Calculated properties

## nickel disilicide (NiSi2), densely packed step exposing a triangular microfacet (step B) on the (111) facet, fluorite structure, unreconstructed, terrace ending in a whole Si-Ni-Si layer, one layer high, from the vicinal (221) surface with terraces 11.0 Å wide, third lowest-energy edge termination in PBEsol at midway chemical potentials, whose least coordinated atom is Si with 4 neighbours, with 1 more Si atom per period than the crystal and its terraces would have
PBEsol results
remark: the same calculation in r2SCAN+rVV10 missed its lab check
step formation energy per period (chemical potentials midway between the pure elements' limits): 988 meV
step formation energy per length (chemical potentials midway between the pure elements' limits): 259.0 meV/Å
step formation energy per period (Ni-rich, at pure Ni's chemical potential): 1326 meV
step formation energy per period (Si-rich, at pure Si's chemical potential): 650 meV

## cobalt disilicide (CoSi2), densely packed step exposing a triangular microfacet (step B) on the (111) facet, fluorite structure, unreconstructed, full Si-Co-Si trilayer termination, single-layer step on vicinal (110), terrace width 4.3 Å, second most stable edge in PBEsol at midpoint chemical potentials, lowest-coordinated edge atom 3-fold Si, 1 excess Si per period relative to bulk and terraces
r²SCAN+rVV10 on rescaled PBEsol geometries results
remark: this method missed its lab check
step formation energy per period (chemical potentials midway between the pure elements' limits): 1508 meV
step formation energy per length (chemical potentials midway between the pure elements' limits): 401.9 meV/Å
step formation energy per period (Co-rich, at pure Co's chemical potential): 1832 meV
step formation energy per period (Si-rich, at pure Si's chemical potential): 1184 meV